Relaxed structures from a DFT study of interstitial H in amorphous In-W-Zn oxide (In:W:Zn = 3:1:2)

They can include metastable forms and reference structures, such as a clean host or a free molecule. Learned potentials proposed many of the starting structures, and made any amorphous part.

A periodic cell (HIn30O95W10Zn20, charge +1), relaxed in r2SCAN:
156
Lattice="12.6643 0 0 0 12.6643 0 0 0 12.6643" pbc="T T T"
O 6.78 4.202 0.016
O 5.419 9.372 0.038
O 9.035 0.675 0.117
O 10.39 8.785 0.236
O 3.241 0.981 0.338
Zn 5.218 1.062 0.333
In 7.996 2.44 0.321
O 1.997 4.557 0.262
W 2.386 2.717 0.352
O 5.49 11.806 0.383
In 1.945 11.963 0.374
O 8.214 10.138 0.735
W 4.842 7.699 0.784
In 7.977 5.742 0.907
Zn 0.283 5.033 1.242
O 0.492 10.282 1.19
O 9.312 4.115 1.289
Zn 10.465 0.046 1.352
O 4.23 6.008 1.409
O 3.232 8.551 1.533
In 1.13 8.263 1.616
O 6.295 2.057 1.722
In 5.401 4.081 1.713
O 11.99 3.333 1.835
O 8.41 7.532 1.839
W 9.446 8.994 1.798
In 6.421 10.497 1.81
O 1.799 2.471 2.003
O 5.74 8.138 2.32
O 1.159 6.325 2.373
O 9.678 1.867 2.451
O 2.147 11.93 2.47
O 11.903 0.235 2.606
W 10.47 3.425 2.679
O 6.926 5.265 2.657
O 10.037 10.709 2.745
O 10.729 8.147 2.847
Zn 3.105 10.147 2.821
O 7.488 12.11 3.038
In 0.167 11.072 3.084
O 3.926 3.893 3.214
O 10.702 5.427 3.209
In 3.042 5.83 3.192
O 7.962 9.53 3.199
O 4.88 10.594 3.238
In 2.44 1.102 3.456
O 1.423 9.305 3.516
In 6.421 1.156 3.634
In 6.802 6.989 3.754
O 4.375 0.977 3.999
W 8.753 11.118 4.132
W 10.628 6.792 4.407
O 10.873 3.064 4.481
O 4.819 6.21 4.454
In 11.65 0.857 4.643
O 6.753 2.971 4.617
O 8.922 7.142 4.661
O 9.611 12.583 4.655
O 1.023 1.598 4.809
In 5.042 4.132 5.01
Zn 1.158 8.146 5.034
In 5.396 9.69 4.974
O 12.185 11.433 4.986
O 2.131 6.493 5.111
O 11.856 8.022 5.089
O 7.118 10.961 5.304
O 6.516 8.069 5.505
O 9.425 9.954 5.505
O 2.26 11.562 5.458
Zn 4.358 0.423 5.814
O 10.879 5.709 5.881
O 3.599 8.902 5.937
O 6.378 0.666 5.954
Zn 3.952 6.95 6.041
Zn 1.587 4.963 6.069
In 11.475 10.017 6.214
O 3.364 4.206 6.282
Zn 8.167 8.677 6.362
O 4.686 11.146 6.431
In 7.353 2.497 6.583
In 10.906 3.53 6.62
O 11.782 1.41 6.749
W 2.73 10.448 6.692
O 1.147 9.378 6.79
In 1.241 1.8 6.886
O 6.165 4.31 6.949
O 3.287 1.369 7.028
O 9.321 2.198 6.999
O 0.389 3.84 7.042
W 6.745 11.687 7.082
O 8.359 12.257 7.422
O 8.49 7.212 7.569
O 11.152 8.586 7.7
O 6.99 9.97 7.723
O 4.616 6.469 7.787
O 0.354 6.264 7.922
In 6.786 6.139 7.952
In 10.429 6.578 8.005
O 11.252 11.374 7.961
In 10.204 0.568 8.055
In 4.235 4.282 8.186
O 9.941 4.585 8.221
O 2.583 11.273 8.275
O 5.745 12.488 8.418
In 0.423 8.291 8.7
O 7.282 2.237 8.752
H 6.327 2.509 8.886
O 2.223 3.842 8.873
In 3.611 0.74 8.959
O 1.419 0.997 8.957
W 0.753 4.811 9.021
Zn 10.486 9.899 9.073
O 4.75 2.569 9.317
Zn 8.685 3.72 9.43
O 2.356 8.311 9.429
In 0.252 11.916 9.409
O 6.456 7.595 9.594
Zn 7.133 9.421 9.62
O 12.162 3.792 9.746
O 7.054 4.827 9.697
In 4.319 7.484 9.666
O 11.459 0.883 9.808
O 11.25 7.197 9.944
O 12.359 9.9 9.908
In 6.965 0.483 10.026
O 8.97 12.654 9.974
O 4.771 9.65 10.115
Zn 0.269 2.029 10.201
O 4.29 5.257 10.248
O 9.081 9.467 10.291
O 1.283 5.803 10.444
O 4.349 12.432 10.666
O 6.801 11.084 10.809
Zn 7.174 6.373 10.899
In 5.588 3.68 10.966
Zn 10.088 1.149 11.154
O 9.351 3.05 11.183
Zn 9.802 7.831 11.166
Zn 2.295 8.834 11.302
Zn 12.418 6.71 11.42
O 0.731 11.862 11.441
W 4.847 10.852 11.458
O 6.435 1.744 11.561
Zn 2.964 5.598 11.635
O 8.942 6.197 11.719
In 8.8 11.197 11.671
O 3.67 7.452 11.789
O 1.134 2.213 11.866
Zn 10.251 4.558 11.9
In 12.149 10.151 12.032
O 3.105 10.47 12.061
O 0.645 8.247 12.192
O 10.713 11.546 12.372
O 11.685 5.478 12.598
O 6.242 6.846 12.578
O 4.18 3.279 12.651

A periodic cell (HIn30O95W10Zn20, charge +1), relaxed in HSE06:
156
Lattice="12.6643 0 0 0 12.6643 0 0 0 12.6643" pbc="T T T"
O 6.774 4.201 0.015
O 9.05 0.704 0.127
O 5.414 9.378 0.056
O 3.23 0.97 0.309
Zn 5.214 1.071 0.326
In 7.985 2.445 0.31
O 2.003 4.527 0.254
O 10.372 8.794 0.261
W 2.385 2.701 0.35
O 5.485 11.811 0.369
In 1.948 11.955 0.364
O 8.211 10.169 0.733
W 4.848 7.707 0.789
In 7.965 5.74 0.924
Zn 0.294 5.046 1.241
O 0.488 10.273 1.2
O 9.306 4.121 1.334
Zn 10.476 0.028 1.351
O 4.217 6.017 1.395
O 3.236 8.557 1.511
In 1.153 8.268 1.603
O 6.293 2.065 1.72
In 5.393 4.088 1.701
O 8.38 7.555 1.81
W 9.416 9.003 1.804
In 6.43 10.537 1.795
O 12.001 3.353 1.874
O 1.829 2.449 2
O 5.717 8.102 2.325
O 1.195 6.341 2.357
O 9.732 1.871 2.467
O 2.151 11.928 2.454
O 11.915 0.209 2.623
W 10.478 3.43 2.697
O 6.907 5.269 2.654
O 10.005 10.723 2.739
Zn 3.116 10.146 2.803
O 10.661 8.17 2.874
In 0.194 11.062 3.093
O 7.481 12.136 3.062
O 3.947 3.918 3.213
O 10.733 5.45 3.225
In 3.063 5.839 3.188
O 7.938 9.555 3.184
O 4.898 10.577 3.212
In 2.434 1.08 3.459
O 1.436 9.296 3.508
In 6.4 1.173 3.633
In 6.785 6.979 3.76
O 4.363 0.98 4
W 8.748 11.13 4.125
W 10.608 6.791 4.42
O 10.859 3.088 4.495
O 4.829 6.202 4.463
In 11.658 0.837 4.64
O 6.748 2.964 4.63
O 8.899 7.105 4.647
O 9.615 12.57 4.658
O 1.024 1.565 4.813
In 5.062 4.141 5.007
Zn 1.146 8.123 5.015
In 5.42 9.72 4.957
O 12.188 11.41 4.985
O 2.145 6.48 5.107
O 11.844 8.02 5.072
O 7.135 10.979 5.308
O 6.508 8.091 5.475
O 9.419 9.951 5.482
O 2.293 11.545 5.453
Zn 4.355 0.432 5.822
O 10.858 5.73 5.891
O 3.639 8.913 5.936
O 6.375 0.678 5.967
Zn 1.629 4.92 6.048
Zn 3.97 6.958 6.045
In 11.448 10.02 6.209
O 3.405 4.193 6.28
Zn 8.149 8.674 6.355
O 4.723 11.155 6.406
In 7.358 2.494 6.587
In 10.906 3.537 6.627
O 11.768 1.405 6.732
W 2.752 10.431 6.678
O 1.177 9.373 6.792
In 1.217 1.777 6.888
O 3.253 1.354 7.033
O 9.32 2.218 7.032
O 0.393 3.835 7.031
O 6.186 4.311 6.954
W 6.742 11.696 7.08
O 8.346 12.274 7.42
O 8.484 7.205 7.566
O 11.174 8.586 7.693
O 6.995 9.992 7.723
O 4.629 6.459 7.796
O 0.335 6.271 7.945
In 10.194 0.566 8.046
In 6.792 6.128 7.972
In 10.421 6.589 8.02
O 11.233 11.375 7.97
In 4.255 4.276 8.183
O 9.963 4.596 8.226
O 2.678 11.252 8.245
O 5.751 12.487 8.415
In 0.443 8.312 8.68
O 7.269 2.233 8.75
O 2.231 3.881 8.84
In 3.603 0.725 8.948
H 6.321 2.502 8.881
O 1.403 0.95 8.953
W 0.759 4.821 9.014
Zn 10.494 9.869 9.083
O 4.737 2.56 9.312
Zn 8.691 3.723 9.426
O 2.36 8.29 9.428
In 0.184 11.926 9.448
O 6.451 7.583 9.598
Zn 7.125 9.418 9.62
O 12.188 3.785 9.724
O 7.053 4.818 9.7
In 4.322 7.468 9.671
O 11.44 0.9 9.8
O 12.365 9.898 9.914
In 6.96 0.482 10.02
O 11.212 7.213 9.953
O 8.955 12.659 9.985
O 4.782 9.638 10.141
Zn 0.28 2.024 10.195
O 4.302 5.24 10.25
O 9.07 9.472 10.298
O 1.278 5.789 10.442
O 4.343 12.407 10.645
O 6.793 11.093 10.816
Zn 7.153 6.354 10.913
In 5.582 3.665 10.96
Zn 10.064 1.175 11.148
O 9.344 3.073 11.194
Zn 9.78 7.838 11.193
Zn 2.306 8.827 11.301
Zn 12.412 6.722 11.405
O 6.436 1.745 11.549
W 4.849 10.853 11.454
O 0.713 11.852 11.459
Zn 2.974 5.596 11.641
O 8.92 6.2 11.749
In 8.799 11.199 11.663
O 3.679 7.447 11.781
O 1.132 2.202 11.876
Zn 10.238 4.586 11.924
In 12.146 10.147 12.049
O 3.113 10.48 12.057
O 0.643 8.259 12.192
O 10.704 11.535 12.36
O 11.699 5.484 12.593
O 6.228 6.851 12.587
O 4.176 3.257 12.651

A periodic cell (HIn30O95W10Zn20, charge -1), relaxed in r2SCAN:
156
Lattice="12.6643 0 0 0 12.6643 0 0 0 12.6643" pbc="T T T"
O 4.28 3.374 0.07
O 6.856 4.188 0.083
W 2.587 2.696 0.234
O 1.934 4.467 0.226
O 10.351 9.008 0.24
In 7.998 2.416 0.295
O 3.383 0.93 0.436
O 5.426 11.66 0.389
In 2.002 11.959 0.365
Zn 5.33 0.917 0.485
H 8.678 0.854 0.61
W 4.792 7.665 0.714
O 8.095 10.139 0.774
In 8.137 5.695 0.876
Zn 11.252 0.584 1.017
O 0.474 10.348 1.145
Zn 0.322 5.098 1.218
O 9.299 4.007 1.483
O 4.207 5.99 1.452
O 3.192 8.528 1.543
In 1.094 8.287 1.574
O 1.74 2.301 1.766
In 5.469 4.112 1.792
O 8.411 7.55 1.795
O 6.207 2.045 1.861
W 9.418 9.033 1.852
In 6.337 10.428 1.878
O 12.165 3.503 2.018
O 5.733 8.207 2.229
O 10.139 1.705 2.379
O 1.16 6.363 2.369
O 2.281 11.864 2.467
O 12.315 0.296 2.596
O 6.979 5.328 2.64
W 10.573 3.386 2.706
O 10.717 8.166 2.821
Zn 3.153 10.066 2.813
O 9.995 10.715 2.794
In 0.304 11.055 3.105
O 7.434 12.112 3.101
O 3.895 3.859 3.226
O 10.748 5.478 3.221
In 3.015 5.811 3.192
O 7.946 9.51 3.224
In 2.447 1.126 3.363
O 4.872 10.579 3.362
O 1.418 9.258 3.499
In 6.762 7.064 3.695
In 6.318 1.124 3.759
W 8.744 11.155 4.144
O 4.292 0.965 4.226
W 10.599 6.787 4.426
O 10.857 3.108 4.51
O 4.793 6.194 4.45
In 11.731 0.857 4.556
O 8.883 7.164 4.637
O 6.688 2.929 4.747
O 9.626 12.597 4.677
O 1.108 1.66 4.8
O 12.103 11.402 4.905
In 4.995 4.117 5.046
O 2.095 6.411 5.128
O 11.858 8.001 5.054
Zn 1.19 8.113 5.051
In 5.337 9.728 5.144
O 7.091 10.983 5.359
O 6.469 8.062 5.501
O 9.402 9.954 5.505
O 2.063 11.557 5.547
O 10.803 5.717 5.904
O 3.482 8.885 5.919
Zn 3.914 6.956 6.03
Zn 4.325 0.458 6.07
O 6.376 0.626 6.101
Zn 1.581 4.884 6.101
In 11.491 9.947 6.157
O 3.336 4.106 6.327
Zn 8.162 8.636 6.318
O 11.837 1.4 6.615
In 10.873 3.553 6.609
O 4.49 11.116 6.586
O 9.34 2.144 6.707
In 7.317 2.546 6.749
O 1.065 9.259 6.756
W 2.616 10.456 6.751
In 1.253 1.782 6.899
O 6.103 4.365 6.992
O 0.342 3.806 7.076
W 6.861 11.693 7.175
O 3.243 1.329 7.31
O 8.448 7.205 7.596
O 8.475 12.175 7.614
O 11.081 8.559 7.698
O 6.974 9.906 7.675
In 10.29 0.603 7.803
O 4.526 6.476 7.793
O 11.251 11.313 7.821
In 6.712 6.177 7.979
O 0.136 6.16 8.051
In 10.385 6.55 8.068
In 4.229 4.255 8.231
O 9.961 4.544 8.262
O 2.145 11.133 8.337
O 5.844 12.366 8.498
O 7.58 2.308 8.776
In 0.283 8.246 8.765
O 2.193 3.836 8.868
O 1.195 1.041 8.993
Zn 10.428 9.954 9.004
W 0.646 4.675 9.081
In 0.217 11.858 9.295
In 3.244 1.152 9.405
O 4.742 2.591 9.46
Zn 8.692 3.747 9.524
O 2.192 8.217 9.476
O 11.291 0.69 9.612
O 6.333 7.641 9.587
Zn 7.142 9.383 9.555
O 7.06 4.93 9.737
In 4.193 7.474 9.669
In 6.794 0.838 9.947
O 12.156 3.597 9.877
O 11.205 7.269 9.984
O 4.484 9.642 10
O 12.242 9.956 9.992
O 4.252 5.258 10.254
O 9.057 9.533 10.259
O 8.616 0.061 10.483
O 1.152 5.71 10.485
O 4.273 12.433 10.636
Zn 0.099 1.641 10.71
O 6.637 10.852 10.795
Zn 7.171 6.514 10.903
In 5.681 3.772 10.978
Zn 10.099 1.095 11.119
O 9.259 3.02 11.242
Zn 9.802 7.939 11.213
O 1.931 2.209 11.298
Zn 2.169 8.824 11.332
W 4.8 10.812 11.329
Zn 12.284 6.666 11.476
O 0.63 12.124 11.478
Zn 2.851 5.55 11.584
O 6.319 1.792 11.678
O 8.862 6.41 11.743
In 8.642 11.112 11.724
O 3.525 7.387 11.803
Zn 10.902 3.765 11.932
O 3.003 10.454 12.011
In 12.003 10.373 12.075
O 0.501 8.243 12.211
O 11.56 1.91 12.252
O 10.533 11.836 12.421
O 5.269 9.254 12.531
O 11.621 5.344 12.604
O 6.135 6.743 12.556

A periodic cell (HIn30O95W10Zn20, charge -1), relaxed in HSE06:
156
Lattice="12.6643 0 0 0 12.6643 0 0 0 12.6643" pbc="T T T"
O 4.275 3.369 0.065
O 6.852 4.194 0.079
W 2.586 2.705 0.245
O 1.951 4.469 0.249
In 7.984 2.431 0.268
O 10.338 9.021 0.261
In 2.01 11.951 0.347
O 3.359 0.929 0.405
O 5.415 11.658 0.379
Zn 5.312 0.922 0.466
H 8.688 0.905 0.649
W 4.793 7.67 0.714
O 8.088 10.169 0.784
In 8.134 5.695 0.889
Zn 11.235 0.58 1.022
O 0.476 10.335 1.138
Zn 0.327 5.093 1.241
O 9.306 4.03 1.517
O 4.208 6.009 1.461
O 3.199 8.532 1.529
In 1.12 8.281 1.56
O 1.789 2.315 1.796
In 5.468 4.121 1.781
O 8.398 7.574 1.762
O 6.185 2.051 1.851
W 9.392 9.043 1.857
In 6.332 10.441 1.872
O 12.164 3.509 2.07
O 5.733 8.206 2.216
O 10.149 1.722 2.402
O 1.189 6.372 2.366
O 2.271 11.863 2.448
O 12.303 0.271 2.6
O 6.965 5.345 2.632
W 10.568 3.393 2.728
O 10.66 8.191 2.849
Zn 3.153 10.069 2.802
O 9.972 10.734 2.793
In 0.308 11.038 3.088
O 7.43 12.13 3.13
O 3.933 3.89 3.237
O 10.77 5.506 3.234
In 3.031 5.815 3.196
O 7.935 9.53 3.216
In 2.45 1.097 3.367
O 4.878 10.561 3.352
O 1.417 9.249 3.482
In 6.309 1.145 3.74
In 6.731 7.068 3.694
W 8.745 11.165 4.139
O 4.298 0.944 4.207
W 10.574 6.794 4.433
O 10.806 3.148 4.524
O 4.803 6.199 4.462
In 11.755 0.817 4.553
O 8.855 7.138 4.62
O 9.629 12.585 4.686
O 1.118 1.621 4.803
O 6.685 2.918 4.762
O 12.107 11.369 4.886
In 5.025 4.14 5.049
O 11.837 8.001 5.048
Zn 1.17 8.091 5.029
O 2.107 6.402 5.124
In 5.341 9.767 5.15
O 7.099 11.002 5.376
O 6.454 8.096 5.471
O 9.397 9.956 5.49
O 2.068 11.524 5.535
O 10.776 5.74 5.91
O 3.502 8.895 5.928
Zn 3.924 6.97 6.037
Zn 4.331 0.446 6.057
O 6.382 0.633 6.125
Zn 1.617 4.854 6.087
In 11.477 9.941 6.152
O 3.377 4.102 6.322
Zn 8.141 8.636 6.307
O 11.843 1.387 6.587
In 10.868 3.576 6.614
O 4.482 11.12 6.591
In 7.333 2.545 6.749
O 1.077 9.238 6.743
W 2.609 10.438 6.74
O 9.357 2.162 6.762
In 1.24 1.77 6.899
O 6.125 4.37 6.995
O 0.338 3.8 7.054
W 6.886 11.712 7.181
O 3.22 1.306 7.286
O 8.437 7.203 7.593
O 8.489 12.197 7.619
O 11.098 8.556 7.7
O 6.994 9.934 7.68
In 10.325 0.59 7.782
O 4.541 6.473 7.799
O 11.269 11.303 7.817
In 6.718 6.166 8
O 0.121 6.153 8.062
In 10.373 6.564 8.076
In 4.239 4.26 8.226
O 9.965 4.566 8.262
O 2.13 11.112 8.314
O 5.876 12.365 8.508
O 7.548 2.329 8.774
O 2.191 3.873 8.822
In 0.287 8.241 8.764
O 1.217 1.021 9.001
Zn 10.451 9.941 9.014
W 0.644 4.677 9.068
In 0.225 11.85 9.307
In 3.27 1.115 9.361
O 4.705 2.598 9.455
Zn 8.692 3.749 9.519
O 2.188 8.189 9.473
O 11.296 0.674 9.599
O 6.331 7.632 9.59
Zn 7.142 9.376 9.553
O 7.049 4.923 9.747
In 4.196 7.462 9.672
O 12.167 3.581 9.833
In 6.82 0.848 9.943
O 11.196 7.276 9.988
O 4.482 9.627 10.017
O 12.255 9.954 10.002
O 4.254 5.252 10.247
O 9.061 9.537 10.264
O 8.6 0.062 10.529
O 1.143 5.681 10.482
O 4.267 12.404 10.612
Zn 0.098 1.638 10.707
O 6.63 10.833 10.81
Zn 7.157 6.499 10.917
In 5.665 3.766 10.969
Zn 10.106 1.089 11.113
O 9.258 3.022 11.241
Zn 9.795 7.94 11.229
O 1.892 2.245 11.336
Zn 2.177 8.817 11.328
W 4.804 10.805 11.323
Zn 12.285 6.658 11.474
O 0.628 12.107 11.482
Zn 2.85 5.549 11.581
O 6.312 1.801 11.658
In 8.646 11.097 11.727
O 8.843 6.421 11.766
O 3.532 7.382 11.799
Zn 10.901 3.753 11.956
O 3.012 10.456 12.008
In 12.003 10.374 12.082
O 0.509 8.233 12.216
O 11.553 1.9 12.251
O 10.532 11.823 12.417
O 5.261 9.253 12.536
O 11.642 5.33 12.606
O 6.112 6.745 12.555

A periodic cell (HIn30O95W10Zn20, charge +1), relaxed in r2SCAN:
156
Lattice="12.6643 0 0 0 12.6643 0 0 0 12.6643" pbc="T T T"
O 9.037 0.68 0.133
O 5.42 9.366 0.062
W 2.482 2.738 0.286
O 2.018 4.562 0.258
O 10.39 8.807 0.263
Zn 5.255 1.071 0.393
In 8.013 2.45 0.362
O 5.501 11.809 0.395
In 1.978 11.975 0.4
O 3.298 0.969 0.49
O 8.21 10.164 0.735
W 4.859 7.71 0.803
In 7.982 5.752 0.901
Zn 0.299 4.999 1.242
O 0.499 10.284 1.221
O 9.314 4.137 1.302
Zn 10.463 0.038 1.353
O 4.228 5.991 1.383
O 3.225 8.528 1.527
In 1.117 8.258 1.635
In 5.407 4.099 1.654
O 6.328 2.094 1.773
O 8.395 7.549 1.846
W 9.424 9.012 1.812
In 6.434 10.541 1.825
O 1.695 2.443 1.867
O 11.965 3.335 1.858
O 1.145 6.314 2.379
O 5.716 8.096 2.363
O 9.643 1.886 2.471
O 2.147 11.944 2.506
O 11.887 0.235 2.61
O 6.929 5.238 2.647
W 10.444 3.441 2.697
Zn 3.097 10.146 2.819
O 10.012 10.739 2.755
O 10.705 8.18 2.872
In 0.196 11.096 3.112
O 7.479 12.156 3.07
O 3.899 3.857 3.164
O 10.695 5.45 3.211
In 3.036 5.807 3.16
O 7.931 9.564 3.201
O 4.874 10.592 3.223
In 2.458 1.201 3.362
O 1.428 9.297 3.532
In 6.454 1.221 3.708
In 6.788 6.935 3.779
O 4.378 1.032 3.982
W 8.747 11.15 4.144
W 10.603 6.804 4.413
O 10.837 3.085 4.503
O 4.805 6.155 4.45
In 11.643 0.873 4.63
O 8.89 7.139 4.656
O 9.6 12.608 4.691
O 1.032 1.598 4.773
O 6.753 2.986 4.782
In 5.419 9.683 4.943
In 4.994 4.075 4.995
Zn 1.123 8.106 5.017
O 12.18 11.447 5.004
O 2.12 6.471 5.101
O 11.835 8.035 5.103
O 7.117 10.973 5.314
O 6.495 8.048 5.513
O 9.415 9.962 5.503
O 2.26 11.538 5.471
Zn 4.298 0.381 5.757
O 10.856 5.726 5.881
O 3.597 8.886 5.879
O 6.325 0.671 5.998
Zn 1.55 4.944 6.048
Zn 3.938 6.934 6.013
In 11.456 10.027 6.22
O 3.324 4.171 6.267
Zn 8.154 8.69 6.354
O 4.698 11.127 6.396
In 10.861 3.529 6.631
O 11.724 1.435 6.725
W 2.714 10.379 6.666
In 1.225 1.797 6.849
In 7.189 2.488 6.842
O 1.128 9.357 6.801
O 3.276 1.334 7.018
O 0.362 3.839 7.043
O 6.055 4.354 7.03
W 6.69 11.681 7.089
O 9.224 2.273 7.177
O 8.295 12.281 7.453
O 8.488 7.233 7.561
O 11.134 8.612 7.721
O 6.966 9.964 7.722
O 4.565 6.536 7.791
O 0.318 6.284 7.933
In 6.763 6.201 7.961
In 10.426 6.604 8.012
O 11.196 11.392 7.971
In 10.156 0.586 8.063
In 4.198 4.349 8.163
O 10.027 4.613 8.254
O 2.687 11.172 8.274
O 5.685 12.473 8.441
O 2.204 3.875 8.83
In 0.384 8.305 8.758
In 3.528 0.473 8.874
O 1.357 0.902 8.869
O 7.116 2.401 8.984
W 0.73 4.836 9.023
Zn 10.434 9.922 9.077
Zn 8.727 3.654 9.349
O 4.319 2.487 9.529
O 2.323 8.335 9.463
In 0.141 11.929 9.466
O 6.432 7.644 9.598
Zn 7.115 9.466 9.632
O 7.217 4.968 9.672
In 4.305 7.537 9.665
O 11.437 0.929 9.823
O 12.171 3.81 9.79
O 12.301 9.925 9.944
O 8.969 0.003 9.98
In 6.971 0.559 9.981
H 3.52 2.772 10.001
O 11.287 7.221 9.965
Zn 0.286 2.034 10.135
O 4.756 9.674 10.133
O 4.405 5.152 10.209
O 9.054 9.481 10.311
O 1.33 5.803 10.434
In 5.906 3.603 10.733
O 4.265 12.419 10.703
O 6.777 11.13 10.806
Zn 7.212 6.465 10.911
Zn 10.062 1.19 11.163
O 9.342 3.068 11.191
Zn 9.839 7.869 11.185
Zn 12.456 6.694 11.44
Zn 2.312 8.816 11.354
O 1.524 2.252 11.539
W 4.845 10.876 11.478
O 0.736 11.889 11.479
O 6.441 1.71 11.615
Zn 3.071 5.535 11.609
O 8.976 6.246 11.748
In 8.782 11.235 11.675
O 3.697 7.411 11.764
Zn 10.242 4.586 11.873
In 12.153 10.163 12.074
O 3.113 10.454 12.115
O 0.641 8.251 12.212
O 10.708 11.557 12.364
O 4.234 3.276 12.62
O 6.818 4.204 12.63
O 11.713 5.444 12.584
O 6.263 6.861 12.599

A periodic cell (HIn30O95W10Zn20, charge +1), relaxed in HSE06:
156
Lattice="12.6643 0 0 0 12.6643 0 0 0 12.6643" pbc="T T T"
O 9.051 0.707 0.142
O 5.416 9.373 0.068
O 2.025 4.537 0.238
W 2.455 2.721 0.326
O 10.367 8.816 0.284
Zn 5.227 1.095 0.376
In 8 2.45 0.353
O 5.486 11.821 0.382
In 1.969 11.96 0.38
O 3.259 0.951 0.455
O 8.201 10.198 0.738
W 4.865 7.716 0.797
In 7.974 5.747 0.918
Zn 0.311 5.017 1.234
O 0.483 10.262 1.225
Zn 10.476 0.021 1.354
O 9.304 4.134 1.354
O 4.215 6.003 1.36
O 3.228 8.532 1.489
In 5.402 4.107 1.639
In 1.14 8.256 1.613
O 6.325 2.1 1.768
O 8.364 7.575 1.815
W 9.392 9.024 1.813
In 6.435 10.584 1.813
O 1.764 2.463 1.941
O 11.985 3.358 1.894
O 1.187 6.326 2.359
O 5.697 8.069 2.352
O 9.717 1.878 2.485
O 2.142 11.922 2.481
O 11.908 0.205 2.624
O 6.907 5.256 2.641
W 10.462 3.44 2.711
O 9.975 10.758 2.749
Zn 3.107 10.134 2.795
O 10.634 8.207 2.895
In 0.209 11.068 3.113
O 7.465 12.181 3.096
O 3.95 3.904 3.177
O 10.731 5.473 3.221
In 3.064 5.82 3.157
O 7.905 9.588 3.191
O 4.887 10.566 3.203
In 2.438 1.133 3.393
O 1.44 9.278 3.516
In 6.424 1.242 3.703
In 6.776 6.946 3.777
O 4.363 1.018 3.983
W 8.735 11.162 4.137
W 10.585 6.802 4.419
O 10.825 3.11 4.515
O 4.819 6.176 4.462
In 11.648 0.841 4.628
O 8.868 7.099 4.636
O 9.601 12.594 4.69
O 1.023 1.553 4.791
O 6.75 2.979 4.794
In 5.432 9.719 4.941
In 5.033 4.114 4.993
Zn 1.112 8.079 4.993
O 12.178 11.414 4.995
O 2.134 6.457 5.094
O 11.823 8.033 5.08
O 7.122 11 5.323
O 6.494 8.082 5.483
O 9.402 9.965 5.483
O 2.279 11.51 5.453
Zn 4.304 0.403 5.777
O 10.838 5.748 5.884
O 3.626 8.9 5.89
O 6.318 0.692 6.021
Zn 1.6 4.9 6.03
Zn 3.947 6.946 6.023
In 11.428 10.024 6.212
O 3.381 4.175 6.268
Zn 8.139 8.69 6.347
O 4.715 11.142 6.39
In 10.868 3.529 6.635
O 11.705 1.427 6.71
W 2.719 10.369 6.653
In 7.201 2.492 6.846
O 1.15 9.35 6.796
In 1.191 1.767 6.863
O 3.226 1.309 7.023
O 0.376 3.826 7.033
O 6.087 4.366 7.039
W 6.686 11.696 7.093
O 9.228 2.291 7.216
O 8.28 12.303 7.454
O 8.488 7.232 7.557
O 11.152 8.609 7.709
O 6.968 9.994 7.728
O 4.583 6.537 7.805
O 0.314 6.282 7.948
In 6.777 6.199 7.984
In 10.424 6.612 8.016
O 11.181 11.391 7.972
In 10.149 0.583 8.063
In 4.227 4.353 8.162
O 10.059 4.623 8.248
O 2.714 11.163 8.247
O 5.688 12.477 8.442
In 0.394 8.314 8.743
O 2.225 3.905 8.808
In 3.515 0.463 8.868
O 1.342 0.875 8.887
O 7.114 2.402 8.985
W 0.747 4.838 9.013
Zn 10.442 9.898 9.081
Zn 8.751 3.653 9.339
O 4.321 2.47 9.503
O 2.323 8.325 9.453
In 0.1 11.929 9.488
O 6.433 7.638 9.604
Zn 7.112 9.469 9.638
O 7.241 4.966 9.671
In 4.311 7.555 9.656
O 11.422 0.929 9.816
O 12.205 3.799 9.763
O 12.303 9.919 9.942
O 8.952 0.008 9.99
In 6.967 0.562 9.976
H 3.538 2.782 9.975
O 11.263 7.234 9.963
O 4.769 9.675 10.146
Zn 0.288 2.022 10.154
O 4.437 5.104 10.208
O 9.049 9.487 10.317
O 1.331 5.788 10.425
In 5.935 3.588 10.705
O 4.26 12.398 10.684
O 6.771 11.141 10.818
Zn 7.196 6.447 10.925
Zn 10.046 1.207 11.159
O 9.343 3.086 11.196
Zn 9.824 7.872 11.203
Zn 2.32 8.805 11.348
Zn 12.457 6.697 11.418
W 4.846 10.88 11.475
O 0.718 11.858 11.482
O 6.439 1.714 11.602
Zn 3.105 5.521 11.61
O 1.399 2.214 11.667
O 3.714 7.402 11.735
In 8.78 11.239 11.67
O 8.959 6.25 11.777
Zn 10.233 4.608 11.889
In 12.143 10.154 12.079
O 3.12 10.46 12.104
O 0.64 8.257 12.204
O 10.699 11.545 12.356
O 6.816 4.201 12.627
O 11.721 5.453 12.578
O 6.253 6.864 12.602
O 4.209 3.236 12.651
